r2SCAN-D4/SMD//B3LYP-D4 run on aqueous-phase, H2PO4⁻-mediated Si–N hydrolysis of the SiN_x cluster model Si(NH2)2F-NHSiH3, 3 further explicit waters, etchant at 1 mol/L, associative path (remark: this method missed its lab check; ωB97M-V's Si-N barriers are far below those from measured etch rates) finished: Gibbs energy barrier at 25 °C (largest rise from the reactants or any minimum reached first) = 32.3 kJ/mol, log10 of the Eyring rate per bond in s⁻¹ (25 °C, 1 mol/L of etchant) = 7.1
r2SCAN-D4//ωB97X-D3(BJ) run on gas-phase dissociative ionization e⁻ + YCl3(OMe2) → YCl3⁺ + Me2O + 2 e⁻ (remark: not checked against measurements) finished: thermochemical threshold energy at 0 K = 11.71 eV